1. alpha-BeO, point defect Li$_\text{Be}$, net spin 2 μB at charge +1 and 1 μB at charge 0: HSE (remark: such values missed their lab check) effective phonon energy (charge +1, along the +1/0 configuration coordinate) 75 meV, relaxation energy (charge 0, from the geometry of charge +1) 1.10 eV, Huang Rhys factor (charge 0, from the geometry of charge +1) 11, effective phonon energy (charge 0, along the +1/0 configuration coordinate) 92 meV, emission width at 0 K (electron capture at charge +1) 0.67 eV